{"compound": "NaCl-type Al₀.₇₅Sc₀.₂₅N with Zr on 18.8% of cation sites, compensated by 6.25% cation-site vacancies", "system": "zero stress, one Al₂₄Sc₁₂Zr₉N₄₈ special quasirandom structure (SQS)", "method": "HSE06 on r2SCAN+rVV10 geometries", "remark": "not checked against measurements", "highest filled level relative to the wurtzite phase's (aligned at the anions) [eV]": 0.19, "lowest empty level relative to the wurtzite phase's (aligned at the anions) [eV]": -1.18}
{"compound": "layered hexagonal (held flat) Al0.67Sc0.33N with Si on 12.5% of the cation sites and compensating vacancies on 4.17% of the cation sites", "system": "stress-free, one quasi-random Al24Sc16Si6N48 cell", "method": "HSE06 on r2SCAN+rVV10 geometries", "remark": "not checked against measurements", "highest filled level relative to the wurtzite phase's (aligned at the anions) [eV]": 0.38, "lowest empty level relative to the wurtzite phase's (aligned at the anions) [eV]": -0.17}